Calculated properties

hexagonal La$_2$O$_3$(0001), originally bare, with an adsorbed HBr density of 1.7 nm⁻², removal of one surface atom as H2O(g), A = 1.20 nm² per surface cell | r²SCAN+rVV10 (remark: not checked against measurements; an upper bound) | removal energy (at the easiest site found, with any ligands taken from the surface) 1.58 eV
Cl adsorbed on clean GaAs(110), coverage 13.3 nm⁻², removal of one surface atom as GaCl2(g), A = 1.35 nm² per surface cell | rev-vdW-DF2//r²SCAN+rVV10 (remark: not checked against measurements; a rebuilt layer, which a real surface needn't reach; an upper bound) | removal energy (at the easiest site found, with any ligands taken from the surface) 2.69 eV